Computed values

Calculations on a Si dangling bond (backed by two Ge and one O) with added CH3 near the interface of HfO2/SiO2 on Si0.75Ge0.25(001) strained to Si (lower Si0.75Ge0.25 (001) face against SiO2, interface 4, 0.4 Å into Si0.75Ge0.25) with HSE06 (remark: one site in one model; the site was built around H, so may be tight; a lower structure may be missing; not checked against measurements) yield a passivation reaction energy (negative if exothermic) exchanging atoms with graphite and H2 molecules (Fermi level at mid-gap of Si0.75Ge0.25) of -2.35 eV and a passivation reaction energy (negative if exothermic) from CH4, releasing 1/2 H2 (Fermi level at mid-gap of Si0.75Ge0.25) of -0.97 eV.

With r2SCAN, we obtain for a Si dangling bond (backed by two Si and one O) with added CH3 near the interface of HfO2/SiO2 on Si(001) (in the silicon, 0.6 Å away from interface 1 with SiO2, top (001) face) (remark: one site in one model; the site was built around H, so may be tight; a lower structure may be missing; not checked against measurements) a passivation reaction energy (negative if exothermic) exchanging atoms with graphite and H2 molecules (Fermi level at mid-gap of Si) of -1.66 eV and a reaction energy for passivation by CH4 with release of 1/2 H2 (EF at Si mid-gap, negative = exothermic) of -0.42 eV.